Computed values

[DFT-r2SCAN] PtNi3B2 (space group Fmm2): unit-cell edge length a = 4.425 Å, unit-cell parameter b = 7.168 Å, length of lattice vector c = 7.226 Å, ρ = 11.38 g/cc, mean nearest-neighbour distance = 2.152 Å, average distance from Pt to its 15 nearest neighbors = 2.547 Å
[DFT-r2SCAN] CrLa₃BeS₇ (space group P6₃), neutral missing La atom (v_La), 24-atom cell (remark: not the ground state): mean outward relaxation of the nearest neighbours around the defect = 0.099 Å, displacement d_max of the most displaced host atom = 0.503 Å
[DFT-HSE06] Ag₄LiNaK₂I₈ (space group P222): calculated band gap Eg = 2.76 eV
[DFT-r2SCAN] Y2MnPt3Al4 (space group P-4m2), neutral Al vacancy (site 2 of 3), 30-atom cell, from the pure elements: defect formation energy = 2.39 eV
[DFT (LDA)] RuYSb₂ (101) (space group P4/nmm), 11.8 Å film (remark: doubtful: it includes the strain energy of another functional's geometry): surface energy = 1.21 J m⁻²
[DFT-PBEsol] LaYAgCu (space group F-43m): volume per atom = 23.4 Å³/atom
[DFT-PBEsol] ZnCaSbH (112̄0) (space group R3̄m), 4.3 Å film: CBM depth below vacuum = 3.16 eV
[DFT-HSE06] Zr2Pt3NiSi4 (space group P-4m2), neutral Pt vacancy (5-fold site), 40-atom cell: electronic density of states near the Fermi level (within about 0.4 eV) = 0.296 states/eV per atom
[DFT-r2SCAN] SrMgCu2Ga2 (space group P-3m1), (11-20) surface, 4.3 Å film: electronic density of states near the Fermi level (within about 0.2 eV) = 0.302 states/eV per atom
[r²SCAN+D3(BJ)] As₁₄Be₂Te₁₉ (space group P1), far pair: shortest Be···Be pair distance d_min = 6.389 Å
[DFT-r2SCAN] SnKF₃ (101̄1) (space group R3̄), 16.0 Å film: IP = 5.11 eV
[DFT-r2SCAN] Y2CrFe (space group R3m), V substituting for Cr, 1 in 7: electronic density of states near the Fermi level (within about 0.4 eV) = 1.094 states/eV per atom